Calculated properties

NiGeTaO$_{6}$ [P4$_{2}$nm] | r2SCAN+U | electron DOS mass m$_{de}$ 3.6 m0 | effective conduction band density of states (300 K) 1.7e+20 per cm³ | energy offset of the next same-spin conduction band 0.20 eV | energy offset to the CBM of the other spin channel 2.00 eV | effective mass of a hole (m*$_{h}$) 2.0 m0 | hole DOS effective mass 3.6 m0
norrishite (Mn$_{2}$LiKSi$_{4}$O$_{12}$) | r2SCAN+U | electron DOS mass m$_{de}$ 18 m0 | effective conduction band density of states (300 K) 2e+21 per cm³ | energy offset of the next same-spin conduction band 1.52 eV | hole DOS effective mass 24 m0 | valence band effective density of states N$_{v}$ at 300 K 2.9e+21 per cm³ | VB1–VB2 splitting in the spin channel of the VBM 0.60 eV
Pb2OF2 [P42/nmc] | r²SCAN | electron DOS mass m$_{de}$ 0.55 m0 | effective conduction band density of states (300 K) 1e+19 per cm³ | energy separation to the next conduction band 0.66 eV | effective mass of a hole (m*$_{h}$) 5.1 m0 | hole DOS effective mass 9.6 m0 | valence band effective density of states N$_{v}$ at 300 K 7.4e+20 per cm³
AgSrO$_{2}$ [C2/m] | r²SCAN | electron DOS mass m$_{de}$ 2.2 m0 | effective conduction band density of states (300 K) 8e+19 per cm³ | energy separation to the next conduction band 2.46 eV | effective mass of a hole (m*$_{h}$) 0.76 m0 | hole DOS effective mass 2.7 m0 | valence band effective density of states N$_{v}$ at 300 K 1.1e+20 per cm³